I1 O4 Sb3 [P4/mmm]
functional: HSE06
calculated bandgap: 1.51 eV

Pb1 V5 [Cmmm]
functional: HSE06
lowest zone-center optical phonon frequency (negative if imaginary): 125.8 1/cm